Computed values

With GGA-PBEsol, we obtain for the (010) face of HZO (HfZrO4) in Pmmn, No. 59 (film 3.6 angstroms in thickness) a surface formation energy of 0.99 J m-2.
Calculations on the (001) face of rock-salt indium nitride (film 18.6 angstroms in thickness) with GGA-PBE (remark: doubtful: it includes the strain energy of another functional's geometry) yield a surface formation energy of 0.68 J m-2.
Calculations on the (0001) face of hcp ruthenium in P63/mmc, No. 194 (film 8.6 angstroms in thickness) with r²SCAN (remark: doubtful: it includes the strain energy of another functional's geometry) yield a surface formation energy of 2.81 J m-2.
With revPBE, we obtain for the (010) face of Bi3Al2Ga in Imm2, No. 44 (film 20.2 angstroms in thickness) (remark: doubtful: it includes the strain energy of another functional's geometry) a surface formation energy of 0.36 J m-2.
With ADP (force field), we obtain for the (111) face of nickel (Ni) in Fm-3m, No. 225 (film 4.0 angstroms in thickness) a surface formation energy of 1.91 J m-2. Experimentally, Ni (Fm-3m) has a mean surface energy of 2.28 J/m² (solid-vapor surface).
With AM05, we obtain for the (111) face of Zn3V in Pm-3m, No. 221 (film 6.5 angstroms in thickness) a surface formation energy of 2.41 J m-2.
With GGA-PBEsol, we obtain for the (001) face of scheelite-type calcium molybdate (film 11.6 angstroms in thickness) (remark: doubtful: it includes the strain energy of another functional's geometry) a surface formation energy of 0.48 J m-2.
Calculations on the (100) face of MoWSi4 in Cmmm, No. 65 (film 11.2 angstroms in thickness) with vdW-DF-cx (remark: doubtful: it includes the strain energy of another functional's geometry) yield a surface formation energy of 2.69 J m-2.
Calculations on the (100) face of FeB-type titanium monosilicide (film 13.1 angstroms in thickness) with PET-OMAD-S (machine-learned potential) yield a surface formation energy of 2.49 J m-2.
Calculations on the (111) face of magnesium plumbide (Mg2Pb) in Fm-3m, No. 225 (film 8.0 angstroms in thickness) with GGA-PBE yield a surface formation energy of 0.38 J m-2.
Calculations on the (100) face of PtIrSi2 in Pmn21, No. 31 (film 7.1 angstroms in thickness) with r²SCAN+rVV10 (remark: doubtful: it includes the strain energy of another functional's geometry) yield a surface formation energy of 2.39 J m-2.
Calculations on the (010) face of Sn2Sb2Te5 in Cm, No. 8 (film 12.4 angstroms in thickness) with r²SCAN (remark: doubtful: it includes the strain energy of another functional's geometry) yield a surface formation energy of 0.19 J m-2.
With r²SCAN, we obtain for the (100) surface of TaW in Cmmm (4.8 Å film) a surface formation energy of 3.64 J m-2.
Calculations on the (110) face of rock-salt titanium nitride in Fm-3m, No. 225 (film 8.9 angstroms in thickness) with GGA-PBEsol yield a surface formation energy of 2.95 J m-2.
Calculations on the (110) face of BiAuNi2 in Fm-3m, No. 225 (film 4.4 angstroms in thickness) with GGA-PBE yield a surface formation energy of 0.80 J m-2.
Calculations on the (11-20) face of Ni2CoSi6 in P-3m1, No. 164 (film 7.6 angstroms in thickness) with WC (remark: doubtful: it includes the strain energy of another functional's geometry) yield a surface formation energy of 1.69 J m-2.
Calculations on the (110) face of Si2CGe in Pmn21, No. 31 (film 9.2 angstroms in thickness) with rSCAN (remark: doubtful: it includes the strain energy of another functional's geometry) yield a surface formation energy of 1.56 J m-2.
Calculations on the (010) face of TiHf2CN2 in Imm2, No. 44 (film 4.5 angstroms in thickness) with PBE+rVV10L (remark: doubtful: it includes the strain energy of another functional's geometry) yield a surface formation energy of 1.92 J m-2.
With MACE-MPA-0 (machine-learned potential), we obtain for the (010) face of aluminum tantalate (AlTaO4) in C2/c, No. 15 (film 5.0 angstroms in thickness) (remark: doubtful) a surface formation energy of 0.51 J m-2.
With r²SCAN+D3(BJ), we obtain for the (111) face of face-centered cubic gold (film 7.1 angstroms in thickness) (remark: doubtful: it includes the strain energy of another functional's geometry) a surface formation energy of 1.22 J m-2. When Au (fcc, Fm-3m) is measured, the mean surface energy is 1.4 J/m² (solid surface tension).
Calculations on the (11-20) face of ZnCdO2 in R3m, No. 160 (film 6.9 angstroms in thickness) with PET-OMat-S (machine-learned potential) yield a surface formation energy of 0.64 J m-2.
Calculations on the (010) face of AlGaIn2As4 in Cm, No. 8 (film 8.4 angstroms in thickness) with PET-OMAD-S (machine-learned potential) yield a surface formation energy of 0.59 J m-2.
With rVV10, we obtain for the (10-10) face of W2Nb in P-3m1, No. 164 (film 15.6 angstroms in thickness) (remark: doubtful: it includes the strain energy of another functional's geometry) a surface formation energy of 3.55 J m-2.
Calculations on the (100) face of In5P3Sb2 in I-4m2, No. 119 (film 8.7 angstroms in thickness) with PBE+D3 (remark: doubtful: it includes the strain energy of another functional's geometry) yield a surface formation energy of 0.62 J m-2.
Calculations on the (10-10) face of InY2 in P63/mmc, No. 194 (film 18.5 angstroms in thickness) with GGA-PBE (remark: doubtful: it includes the strain energy of another functional's geometry) yield a surface formation energy of 1.13 J m-2.
With PET-MAD-S 1.6 (machine-learned potential), we obtain for the (010) face of AgS in C2/c, No. 15 (film 6.4 angstroms in thickness) a surface formation energy of 0.87 J m-2.
Calculations on the (010) surface of monoclinic ZrO2 in P21/c (10.5 Å film) with SevenNet-l3i5 (machine-learned potential) yield a surface formation energy of 2.02 J m-2. When ZrO2 (monoclinic, P21/c) is measured, the mean surface energy is 1.9 J/m² (surface enthalpy, derived from experimental data).
With GGA-PBE, we obtain for the (11-20) face of CuPt-ordered AlGaAs2 (film 8.0 angstroms in thickness) (remark: doubtful: it includes the strain energy of another functional's geometry) a surface formation energy of 0.62 J m-2.
Calculations on the (11-20) face of silver aluminium sulfide (AgAlS2) in P3m1, No. 156 (film 15.7 angstroms in thickness) with GGA-PBEsol yield a surface formation energy of 0.42 J m-2.
Calculations on the (11-20) face of GaHgScO4 in R3m, No. 160 (film 8.3 angstroms in thickness) with GGA-PBEsol yield a surface formation energy of 0.74 J m-2.
Calculations on the (001) face of CuBa2O3 in Immm, No. 71 (film 13.0 angstroms in thickness) with PBE+D3(BJ) (remark: doubtful: it includes the strain energy of another functional's geometry) yield a surface formation energy of 0.62 J m-2.
With GGA-PBEsol, we obtain for the (10-10) face of wurtzite cadmium sulphide (film 7.2 angstroms in thickness) a surface formation energy of 0.38 J m-2.